[HISS] YAu2Ga2 (P4/nmm), (100) surface, 10.6 Å film: vacuum work function = 4.54 eV
[hybrid DFT (HSE06)] ordered In₀.₂₅Al₀.₇₅P (R3m), Cd_In defect, 1-in-4 replacement: computed HOMO-LUMO gap = 0.000 eV